Calculated properties

Formula, Space group, Case, Method, Result
FeMnNi₃Pd₃, Pmmm, -, PBEsol, lattice constant a 3.653 Å; lattice constant b 3.691 Å; lattice constant c 7.422 Å; density 10.06 g/cm³; mean distance to the nearest neighbour 2.544 Å; mean distance from Pd to its 12 nearest neighbours 2.624 Å
cubic Laves phase Pt₂Pu, -, "Zn-for-Pt substitution (ZnPt), 1 of 16 replaced", PBEsol, lattice constant a 7.594 Å; mean distance from the doped site to its 6 nearest neighbours 2.604 Å; change in volume per atom -0.277 %
CoIr₃, P6̄m2, "Ni-for-Co substitution (NiCo), 1 of 9 replaced", r2SCAN, lattice constant a 2.699 Å; lattice constant c 8.591 Å; mean distance from the doped site to its 12 nearest neighbours 2.642 Å; change in volume per atom 0.003 %
Be₁₆O₁₅P, Cm, -, r2SCAN, lattice constant a 8.983 Å; lattice constant b 10.90 Å; lattice constant c 6.559 Å